Task: estimate the r2SCAN+rVV10 result for a neutral S atom on Si's site in H-covered Si(111) (1.15 nm² cell) (remark: this method missed its lab check; the dopant has lost some of that site's bonds).
Answer: segregation energy from the eighth atomic layer to the top atomic layer (negative if favourable) -0.19 eV and segregation energy from the eighth atomic layer to the fourth atomic layer (negative if favourable) -0.01 eV